hydroxylated monoclinic HfO2(-111), with 2.3 terminal OH and 2.3 bridging OH per nm², surface Hf atom (bonded to 7 O; 1.5 Å below the adsorbate-free surface's top heavy atom) beside the adsorbed product of the step O-H* + SiMe3(NMe2) → O-SiMe3* + HNMe2, coverage 0.76 per nm² / PBEsol ΔSCF on r2SCAN+rVV10 geometries (remark: its lab check passed, but had no case like this; the product may have lower forms; less sure for a transition metal in a compound) / ΔEB(Hf 4f7/2) relative to the substrate line: 0.30 eV